We ran PBE on a (010)-oriented monoclinic Ga2Te3 surface (space group No. 9) (19.3 Å slab) and found that its IP is 4.89 eV.